{"formula": "C in Si(001) under +1.2% strain exposed to Bi at Δμ_Bi = −0.2 eV", "xc": "DFT (r2SCAN)", "surface free energy [J/m²]": 0.669, "threshold chemical potential for clearing [eV]": -1.02, "distance to the nearest phase boundary [eV]": 0.63}